First-principles data

## GaAs (F-43m), in uniaxial strain normal to (110), lateral lattice held
DFT-PBEsol results
true tensile stress (at 1.2% tensile strain): 1.56 GPa
true tensile stress (at 3% tensile strain): 3.67 GPa
true tensile stress (at 6% tensile strain): 6.71 GPa
true tensile stress (at 9% tensile strain): 9.15 GPa
true tensile stress (at 12% tensile strain): 11.0 GPa
true tensile stress (at 15% tensile strain): 12.4 GPa

## *IrF5 → *IrF4 + *F on the Al/Ir-terminated IrAl(110) facet
RPBE//rev-vdW-DF2 results
remark: this method puts whole depositions too far uphill
reaction energy (each species adsorbed separately): -1.15 eV

## wurtzite ZnO with H replacing O at the 180° domain wall on (21-30), IDB* structure, kink-kink separation 2.5 cells, kink-mediated wall motion using the existing kinks, defect charge state q = +1, areal density 1/(89 Å²) on the wall
PBEsol on r2SCAN+rVV10 geometries results
remark: not checked against measurements
barrier for the same area of wall without the defect: 0.482 eV

## a-InGaZnO (In:Ga:Zn = 2:1:1), O atom (bonded to 2 In and 1 Ga at 1.82 to 2.12 Å), defect-free quenched configuration #7
LAK on r2SCAN geometries results
remark: such values missed their lab check; a learned potential made the glass; the sign means little, as η is near 1
quadrupole coupling C_Q of ¹⁷O: -3.11 MHz

## adsorbed molybdenum atom on the (110) facet of bcc molybdenum, larger simulation cell, 126 sites, ideal bulk termination
DFT-PBEsol results
remark: not checked against measurements
formation energy (against the bulk): 1.21 eV

## (1 0 1)-oriented tetragonal MoSi2 surface (#139), outer planes as cut: Si/Si/Mo/Si at depths of 0.0/1.0/2.0/3.0 Å, axes: 3.2 × 3.2 × 7.9 Å
r2SCAN+rVV10//rev-vdW-DF2 results
remark: not checked against measurements
surface energy (at mid-range chemical potentials): 3.23 J/m²

## gas-phase dissociative electron attachment e⁻ + Sn(OH)(dmap) → Sn(OH) + dmap⁻, dmap: 1-dimethylamino-2-propoxo
r2SCAN-D4//ωB97X-D3(BJ) results
remark: not checked against measurements
thermochemical threshold energy at 0 K: 2.30 eV

## the gas-phase reaction InMe2(iPr) → InHMe2 + propene
transition-state theory on ωB97M-V//PBE0-D3(BJ) results
remark: not checked against measurements
log10 of the high-pressure rate constant in s⁻¹ (200 °C): -4.8
log10 of the high-pressure rate constant in s⁻¹ (300 °C): -1.7
log10 of the high-pressure rate constant in s⁻¹ (400 °C): 0.4